Calculated properties

* MgLaCu2 (P63/mmc), (10-10) surface, 7.9 Å film: HSE03 (remark: doubtful) density of states N(E) averaged over approximately E<sub>F</sub> ± 0.2 eV 0.632 states/eV per atom
* Mn<sub>2</sub>HfP<sub>2</sub> (I4/mmm, #139): PBEsol+SOC density of states N(E) averaged over approximately E<sub>F</sub> ± 0.2 eV 0.691 states/eV per atom
* InHfSc<sub>2</sub> (P4/mmm, #123): r2SCAN meta-GGA density of states N(E) averaged over approximately E<sub>F</sub> ± 0.2 eV 0.881 states/eV per atom, average Fermi velocity 3.432 10⁵ m/s
* (001) Mo<sub>2</sub>WSi<sub>6</sub> surface (Fmmm, #69), t<sub>film</sub> = 20.3 Å: r2SCAN meta-GGA density of states N(E) averaged over approximately E<sub>F</sub> ± 0.2 eV 0.238 states/eV per atom
* Al<sub>4</sub>Cu<sub>2</sub>Co, (100) surface slab, with a thickness of about 12 Å, orientation given in the ordered crystal's own axes: optB88-vdW density of states N(E) averaged over approximately E<sub>F</sub> ± 0.2 eV 0.507 states/eV per atom
* CaMg5Y4 (P4/mmm), (110) surface, 10.7 Å film: r2SCAN meta-GGA density of states N(E) averaged over approximately E<sub>F</sub> ± 0.2 eV 1.078 states/eV per atom
* Sn<sub>3</sub>RhLa (I4mm, #107): HISS+SOC density of states N(E) averaged over approximately E<sub>F</sub> ± 0.2 eV 0.269 states/eV per atom
* (100) Nb<sub>2</sub>Zr<sub>3</sub>N<sub>5</sub> surface (C2/m, #12), t<sub>film</sub> = 9.2 Å: r2SCAN+D3(BJ)-ATM+SOC density of states N(E) averaged over approximately E<sub>F</sub> ± 0.2 eV 0.443 states/eV per atom
* NiB (I41/amd), (110) surface, 6.2 Å film: r2SCAN meta-GGA density of states N(E) averaged over approximately E<sub>F</sub> ± 0.2 eV 0.431 states/eV per atom
* Mo2RuCu (P4mm): HSE06 hybrid DFT density of states N(E) averaged over approximately E<sub>F</sub> ± 0.2 eV 0.703 states/eV per atom, average Fermi velocity 3.486 10⁵ m/s
* AlAuNiZr, (10-10) surface slab, ca. 11 Å thick: OFR2 density of states N(E) averaged over approximately E<sub>F</sub> ± 0.2 eV 0.639 states/eV per atom
* (110) Rh<sub>4</sub>IrNb<sub>5</sub> surface (P4/mmm, #123), t<sub>film</sub> = 4.0 Å: HSE06 hybrid DFT (remark: doubtful) density of states N(E) averaged over approximately E<sub>F</sub> ± 0.2 eV 0.767 states/eV per atom
* Pt2PdGe4 (R-3m), (11-20) surface, 4.0 Å film: MS-PBEl density of states N(E) averaged over approximately E<sub>F</sub> ± 0.2 eV 0.598 states/eV per atom
* (110) Ga<sub>5</sub>AgMg<sub>4</sub> surface (P4/mmm, #123), t<sub>film</sub> = 4.2 Å: r2SCAN meta-GGA (remark: doubtful) density of states N(E) averaged over approximately E<sub>F</sub> ± 0.2 eV 0.347 states/eV per atom
* YCa<sub>3</sub> (P4/nmm, #129): r2SCAN meta-GGA density of states N(E) averaged over approximately E<sub>F</sub> ± 0.2 eV 1.270 states/eV per atom
* (101) CoLaAs<sub>2</sub> surface (P4/nmm, #129), t<sub>film</sub> = 10.9 Å: r2SCAN meta-GGA (remark: doubtful: the cells may be in different spin or electronic states, so their differences needn't come from the stated change) density of states N(E) averaged over approximately E<sub>F</sub> ± 0.2 eV 0.452 states/eV per atom, spin polarization P close to the Fermi level 10.21 %, maximum atom-resolved spin moment 1.046 μB